First-principles data

The etch step (*N)3SiF + Cl(g) → (*N)2SiClF + *N• (Cl• breaking the Si-N back bond, from the Si side) on amorphous Si3N4 with 4.3 F and 4.3 NH per nm² (at a site with one Si that starts bonded to F at 1.58, N at 1.73, N at 1.77 and N at 1.80 Å, whose 1.80 Å bond breaks, 1.16 nm² cell) was studied in r2SCAN+rVV10 (remark: its edge-sharing tetrahedra may be unusually reactive; one patch of a glass that a learned potential made; one site of one small amorphous model; the surface is metastable, as it has a lower form), where its length of the new silicon–chlorine bond in the reaction product equals 2.04 angstrom.